Calculated properties

Crystal & Case & Functional & Remark & Minimum energy thermochemically required for the reaction at 0 K [eV] \\
\hline
loss of H⁻ from PH$_{2}$(SiH$_{3}$) on gas-phase electron attachment to leave neutral PH(SiH$_{3}$) & - & PBE0-D3(BJ)//ωB97X-D3(BJ) & not checked against measurements & 2.75 \\
gas-phase dissociative electron attachment e⁻ + CH2(SiMe3)2 → (CH3)3SiCH2Si(CH2)(CH3)2⁻ + H & parent molecule: bis(trimethylsilyl)methane & B2GP-PLYP-D3(BJ)//ωB97X-D3(BJ) & not checked against measurements & 3.23 \\
gas-phase dissociative ionization e⁻ + CF3CHFCF3 → i-C3F7 + H⁺ + 2 e⁻ & parent molecule: 1,1,1,2,3,3,3-heptafluoropropane & r2SCAN-D4//ωB97X-D3(BJ) & - & 17.69 \\
gas-phase dissociative electron attachment e⁻ + ScCl2(OEt) → ScCl(OEt) + Cl⁻ & - & B2GP-PLYP-D3(BJ)//ωB97X-D3(BJ) & not checked against measurements & 1.76 \\
electron-induced loss of a singly charged fluorine cation from gas-phase CHFClI leaving neutral CHClI and 2 free electrons & - & B2GP-PLYP-D3(BJ)//ωB97X-D3(BJ) & this method's mean absolute error is over its lab check's limit & 21.81 \\
the gas-phase dissociative ionization e⁻ + C2HCl3 → CCl2CH + Cl⁺ + 2 e⁻ & parent molecule: trichloroethylene & ωB97M-V//ωB97X-D3(BJ) & - & 17.06 \\
the gas-phase dissociative ionization e⁻ + NiPr2 → (CH3)2CHNC(CH3)2⁺ + H + 2 e⁻ & parent molecule: diisopropylaminyl radical & ωB97M-V//ωB97X-D3(BJ) & not checked against measurements & 9.30 \\
electron-induced loss of a singly charged fluorine cation from gas-phase SiF(NH$_{2}$)$_{3}$ leaving neutral Si(NH$_{2}$)$_{3}$ and 2 free electrons & - & r2SCAN-D4//ωB97X-D3(BJ) & not checked against measurements & 24.39 \\
gas-phase dissociative ionization e⁻ + AlEt → Al⁺ + C2H5 + 2 e⁻ & - & r2SCAN-D4//ωB97X-D3(BJ) & not checked against measurements & 8.65 \\
dissociation of an isolated IrCl2Br molecule into IrClBr and Cl⁻ upon capture of a free electron & - & ωB97M-V//ωB97X-D3(BJ) & not checked against measurements & -1.18 \\
gas-phase dissociative electron attachment e⁻ + IrMeCl3 → IrCl3⁻ + CH3 & - & r2SCAN-D4//ωB97X-D3(BJ) & not checked against measurements; a ground state's spin is unsure & -0.91 \\
gas-phase dissociative ionization e⁻ + TaF5(NHMe2) → TaF5⁺ + HNMe2 + 2 e⁻ & - & B2GP-PLYP-D3(BJ)//ωB97X-D3(BJ) & not checked against measurements & 14.98 \\
gas-phase dissociative electron attachment e⁻ + BCl2(OtBu) → BCl(OtBu) + Cl⁻ & - & ωB97M-V//ωB97X-D3(BJ) & not checked against measurements & 1.57 \\
reaction MoOF$_{2}$(g) + e⁻ → MoF$_{2}$⁺(g) + O(g) + 2e⁻ & - & PBE0-D3(BJ)//ωB97X-D3(BJ) & not checked against measurements & 15.34 \\
gas-phase ion-pair formation e⁻ + (CF3CO)2O → CF3C(O)OCO⁻ (as loosely held pieces) + CF3⁺ + e⁻ & parent molecule: trifluoroacetic anhydride & r2SCAN-D4//ωB97X-D3(BJ) & not checked against measurements & 8.80 \\
dissociative ionization of gaseous Hf(SiCl$_{3}$)Cl$_{3}$ to HfCl$_{3}$⁺ + SiCl$_{3}$ + 2e⁻ by electron impact & - & r2SCAN-D4//ωB97X-D3(BJ) & not checked against measurements & 10.36 \\